Simulation summary

## orthorhombic Cu2Co2In3Sn (space group Pmm2)
DFT-LDA results
remark: doubtful: it includes the strain energy of another functional's geometry
formation energy from the elements: 0.2 eV/atom

## BaSrPb2S4 (space group P2/m)
r²SCAN results
formation energy from the elements: -1.5 eV/atom

## Mg4LaGe3 (space group P4/mmm)
HSE results
formation energy from the elements: -0.5 eV/atom

## tetragonal TiNi4Cu5 (space group P4/mmm)
PET-OMat-S (machine-learned potential) results
formation energy from the elements: 0.0 eV/atom